First-principles data

crystal & system & method & remark & energy barrier measured from the isolated adsorbed reactants [eV] \\
\hline
reaction between adsorbed NH$_{3}$ and adsorbed O giving adsorbed NH$_{2}$ and adsorbed OH on Si-terminated C49-TiSi$_{2}$(021) (indexed with a < c < b) & - & optB88-vdW//rev-vdW-DF2 & the same calculation in rev-vdW-DF2 missed its lab check & 0.36 \\
NH$_{3}$(a) + Br(a) → NH$_{2}$(a) + HBr(a) on an ε-TaN(10$\bar{1}$1) slab terminated by N atoms & - & optB88-vdW//rev-vdW-DF2 & the same calculation in rev-vdW-DF2 missed its lab check; probably too high; only an estimate, as no saddle converged & 2.03 \\
reaction CCHCH$_{2}$CCCHCHC* + O* → CCHCHCCCH$_{2}$CC* + OH* on the Ir(211) surface & - & RPBE//rev-vdW-DF2 & - & 2.05 \\
the reaction MoOCl4* + Al* → MoOCl3* + AlCl* on Mo(321) & - & optB88-vdW//rev-vdW-DF2 & the same calculation in rev-vdW-DF2 missed its lab check; the path may rise further; only an estimate, as no saddle converged; further bonds break past the saddle & 0.23 \\
hydrogen-transfer step CH$_{3}$CH$_{2}$OH* + Me-amd* → CH$_{3}$CH$_{2}$O* + HMe-amd* over Ru(0001) & HMe-amd: N,N'-dimethylacetamidine, Me-amd: N,N'-dimethylacetamidinate & r²SCAN+rVV10//rev-vdW-DF2 & the same calculation in rev-vdW-DF2 missed its lab check & 0.24 \\
reaction SiH$_{4}$* + Br* → SiH$_{3}$* + HBr* on Si-terminated TaSi$_{2}$(10$\bar{1}$2) & - & optB88-vdW//rev-vdW-DF2 & the same calculation in rev-vdW-DF2 missed its lab check; only an estimate, as no saddle converged & 1.57 \\
the reaction SiF* + H* → HF* + Si* on Si-terminated NbSi2(10-12) & - & optB88-vdW//rev-vdW-DF2 & the same calculation in rev-vdW-DF2 missed its lab check & 2.30 \\
surface reaction SiH$_{4}$(ads) + Cl(ads) → SiH$_{3}$(ads) + HCl(ads) on Rh(111) bearing 6.0 preadsorbed Cl per nm² & surface cell area 1.01 nm² & optB88-vdW//rev-vdW-DF2 & the same calculation in rev-vdW-DF2 missed its lab check on clean surfaces' barriers; a pose with a barely broken bond is lower; an adsorbed state may be short-lived; it may split as it lands & 0.67 \\
reaction NH* + O* → OH* + N* on Mo/N-terminated β-Mo2N(001) & - & optB88-vdW//rev-vdW-DF2 & the same calculation in rev-vdW-DF2 missed its lab check; the barrier may be too low, as DFT didn't follow the whole path; a much lower path may exist & 1.34 \\
reaction Co(Me-amd)2* + H* → Co(Me-amd)* + HMe-amd* on Co/Si-terminated CoSi(100) & HMe-amd: N,N'-dimethylacetamidine, Me-amd: N,N'-dimethylacetamidinate & optB88-vdW//rev-vdW-DF2 & the same calculation in rev-vdW-DF2 missed its lab check; the barrier may be too low, as DFT didn't follow the whole path; the barrier may be far too high, as the path may not begin at the reactant's lowest pose & 1.32 \\
the reaction H2* + O* → OH* + H* on Si-terminated Mo3Si(110) & - & rev-vdW-DF2 & this method missed its lab check & 0.51 \\
reaction SiH$_{4}$* + F* → SiH$_{3}$* + HF* on the W(110) surface & - & RPBE//rev-vdW-DF2 & probably too high; only an estimate, as no saddle converged & 1.11 \\